At the DFT-HSE06 level, Ge on S's site in 1T-HfS2 (P-3m1) shows a distance from the Ge atom to its nearest neighbour, Hf (charge -2) of 2.59 Å and a displacement of the Ge atom from the lattice site (charge -2) of 0.30 Å.